Calculated properties

1. CrSi2 in P6222, C40 structure, in tension along [2-1-10], other stresses relaxed: r2SCAN meta-GGA distance between the Cr-Si neighbours that the load stretches most (at 0% tensile strain) 2.518 Å, distance between the Cr-Si neighbours that the load stretches most (at 1% tensile strain) 2.539 Å, distance between the Cr-Si neighbours that the load stretches most (at 2.5% tensile strain) 2.569 Å, distance between the Cr-Si neighbours that the load stretches most (at 5% tensile strain) 2.621 Å, distance between the Cr-Si neighbours that the load stretches most (at 7.5% tensile strain) 2.674 Å, distance between the Cr-Si neighbours that the load stretches most (at 10% tensile strain) 2.728 Å